α-Al2O3 in R-3c, Y on Al's site next to Zn on Al's site, charge +2, spin 3/2, about C1 symmetry, nucleus: O with 2 Al at 1.89 to 1.90 Å, 1 Zn at 2.05 Å and 1 Y at 2.12 Å, 2.61 Å from the atom with the most spin / PBEsol on HSE06 geometries (remark: the ground state is unsure) / ¹⁷O Fermi contact term -14.7 MHz / ¹⁷O anisotropic hfi parameter (A∥ − a)/2 -10.4 MHz / integrated spin magnetization in the atom's Voronoi volume 0.245 electrons
baddeleyite-type HfO<sub>2</sub>, Ba<sub>Hf</sub>-F<sub>i</sub> pair, charge 0, spin 1/2, about C1 symmetry, nucleus: O with 3 Hf at 2.06 to 2.18 Å and 1 Ba at 2.52 Å, 4.79 Å from the atom with the most spin / r²SCAN on HSE06 geometries (remark: a lower, rearranged state exists; in a test radical the isotropic part was over 25% off the all-electron value) / ¹⁷O Fermi contact term -6.51 MHz / ¹⁷O anisotropic hfi parameter (A∥ − a)/2 -3.64 MHz
monoclinic ZrO<sub>2</sub>, Ca<sub>Zr</sub>-Ti<sub>Zr</sub> pair, charge -1, spin 1/2, about C1 symmetry, nucleus: O with 3 Zr at 2.06 to 2.15 Å, 2.74 Å from the atom with the most spin / r²SCAN on HSE06 geometries (remark: this charge is never the stable one; in a test radical the isotropic part was over 25% off the all-electron value) / ¹⁷O Fermi contact term -5.25 MHz / ¹⁷O anisotropic hfi parameter (A∥ − a)/2 -4.36 MHz
HfZrO4 in Pc, N on O's site next to N on O's site, polar orthorhombic phase, Hf and Zr in alternate (001) planes, charge +1, spin 1/2, on the O site with 1 Hf and 2 Zr at a mean 2.11 Å and the O site with 1 Hf and 2 Zr at a mean 2.11 Å, about C1 symmetry, nucleus: O with 2 Zr at 2.11 to 2.34 Å and 2 Hf at 2.14 to 2.16 Å, 2.53 Å from the atom with the most spin / PBEsol on HSE06 geometries / ¹⁷O Fermi contact term -5.19 MHz / ¹⁷O anisotropic hfi parameter (A∥ − a)/2 -1.77 MHz / ¹⁷O quadrupole coupling constant -1.29 MHz / integrated spin magnetization in the atom's Voronoi volume 0.009 electrons